DFT results

* Ca3BiPO8 (R3m): LAK (remark: doubtful: it includes the strain energy of another functional's geometry) energy of formation -2.42 eV per atom
* t-zirconia, uniaxial [001] strain of +3%: DFT (r2SCAN) calculated smallest direct gap 4.828 eV [experiment: ZrO2 (tetragonal, P42/nmc): smallest direct gap 5.87 eV (film, nanostructure, 5 nm layers in Al2O3 nanolaminate, Al2O3 absorption subtracted, optical transmission and reflection)]
* monoclinic Sn2OF2 (C2/m, monoclinic), +0.5% equibiaxial strain in (001): DFT (LDA) energy relative to the unstrained cell 0.049 meV/atom, mean in-plane stress, positive in tension 0.253 GPa
* trigonal VAuTe2 (P-3m1, trigonal): DFT-PBE (remark: not the ground state) density 8.732 g/cm³, mean distance to the nearest neighbour 2.853 Å, lattice constant a 4.316 Å, lattice constant c 5.931 Å, mean distance from the V site to its 8 nearest neighbours 2.853 Å
* rhombohedral bismuth ferrite: DFT-PBEsol lattice constant a 5.544 Å, lattice constant c 13.66 Å, density 8.573 g/cm³, mean distance to the nearest neighbour 2.011 Å [experiment: a = 5.579, c = 13.872 Å (rhombohedral, ceramic, traces of Bi2Fe4O9, XRD Rietveld refinement), density 8.31 g/cm³ (polycrystal, pycnometer)]
* trigonal Sc2Ge2O5 (P-3m1, trigonal): rVV10 lowest optical phonon at the zone centre (negative if imaginary) -149.8 cm⁻¹
* tetragonal ditungsten nitride (I41/amd, tetragonal): DFT-PBE (remark: doubtful: it includes the strain energy of another functional's geometry) energy of formation -0.06 eV per atom [experiment: W2N (Fm-3m): formation enthalpy -17.2 kcal/mol (298 K)]
* trigonal InSc2N3 (P-3m1, trigonal): PW91 shear modulus (Hill average) 112.8 GPa, Young's modulus (Hill average) 280.4 GPa, elastic constant C11 369.5 GPa, elastic constant C12 100.9 GPa, elastic constant C13 84.62 GPa
* orthorhombic TiZr2HfN4 (Pmm2, orthorhombic), +2% equibiaxial strain in (001): SCAN density of states within about 0.2 eV of the Fermi level 0.304 states/eV per atom
* trigonal TaSiC2 (P3m1, trigonal), P3m1 atomic arrangement with 38% mixed pairs: DFT (r2SCAN) (remark: doubtful: it includes the strain energy of another functional's geometry) energy of formation -0.04 eV per atom
* orthorhombic Fe2BaP2I2 (Immm, orthorhombic), uniaxial [100] strain of +0.5%: DFT-PBEsol net moment 0.34 μB per atom
* SrAg2ZrSn2 (R3m), -0.8% biaxial strain in the (0001) plane: AM05 volume 25.1 Å³ per atom